Within rev-vdW-DF2, Sc2Ge2Te5 [P-3m1] (-0.5% uniaxial strain along [11-20]) (remark: doubtful) is found to have an average electron effective mass of 0.49 m0.

Within rev-vdW-DF2, Sn2Ge2SeS2Te [Pm] (+0.8% [001] uniaxial strain) is found to have an average electron effective mass of 0.50 m0.

Within LAK, CsSnI3 [P4/mbm] is found to have a directionally averaged hole effective mass (harmonic mean) of 0.084 m0.

Within GFN1-xTB (tight binding), ordered Ge0.4Si0.6 [C2/m] (ε_biax = -2.4% in the (001) plane) is found to have a mean atomic volume of 22.3 Å³/atom.